Calculated properties

wurtzite-stannite copper zinc silicon selenide, arsenic dopant on a zinc site (AsZn), 1 in 4; r²SCAN+rVV10; substitution energy E_sub 2.97 eV
WCo2Si2 (I4/mmm), titanium dopant on a tungsten site (TiW), 1 in 5; PET-OMat-S (machine-learned potential); substitution energy E_sub -2.41 eV
chalcopyrite CuInSe2 (I-42d), Mn substituting for Cu, 1 in 8; r²SCAN; substitution energy E_sub -0.09 eV
CoAl5 (I4/mcm), Fe substituting for Co, 1 in 4; r²SCAN; substitution energy E_sub 0.78 eV
FeMn3P2 (Pm), copper dopant on an iron site (CuFe), 1 in 4; r²SCAN+rVV10 (remark: doubtful: it includes the strain energy of another functional's geometry); substitution energy E_sub 0.75 eV
In2NiY (Cmcm), manganese dopant on a nickel site (MnNi), 1 in 8; GGA-PBEsol; substitution energy E_sub 1.43 eV
beta-gallium monoselenide (P6_3/mmc), titanium dopant on a gallium site (TiGa), 1 in 16; GGA-PBEsol (remark: doubtful: it includes the strain energy of another functional's geometry); substitution energy E_sub 0.64 eV
M-fergusonite lutetium orthoniobate, calcium dopant on a lutetium site (CaLu), 1 in 4; GGA-PBEsol; substitution energy E_sub 3.81 eV
CdBr2, Tl substituting for Cd in a sheet, 1 in 12; DFT-LDA (remark: doubtful: it includes the strain energy of another functional's geometry); substitution energy E_sub 1.33 eV
Al6Pd4Ca (P-6m2), nickel dopant on a palladium site (NiPd) (9-fold site), 1 in 12; WC (remark: doubtful: it includes the strain energy of another functional's geometry); substitution energy E_sub 0.24 eV
ordered Sn0.5Ge0.5S0.5Se1.5 (P-1), tellurium dopant on a selenium site (TeSe) (site 1 of 3), 1 in 12; rVV10; substitution energy E_sub 0.30 eV
IrTbSi3 (I4mm), aluminum dopant on a silicon site (AlSi) (5-fold site), 1 in 15; PET-OMat-S (machine-learned potential); substitution energy E_sub 0.30 eV
Y2FeIr4P3 (P-4m2), Ni substituting for Fe, 1 in 4; r²SCAN+rVV10 (remark: doubtful: it includes the strain energy of another functional's geometry); substitution energy E_sub -0.04 eV
Al3PdZr2 (R-3m), yttrium dopant on a zirconium site (YZr), 1 in 8; DFT-LDA; substitution energy E_sub 0.21 eV
CaIrNiP2 (I-4m2), As substituting for P, 1 in 10; r²SCAN+rVV10+SOC (remark: doubtful: it includes the strain energy of another functional's geometry); substitution energy E_sub 0.57 eV
ordered In0.2Ga0.4Al0.4Sb (Cm), lead dopant on a gallium site (PbGa) (site 1 of 2), 1 in 6; rev-vdW-DF2 (remark: doubtful); substitution energy E_sub 0.82 eV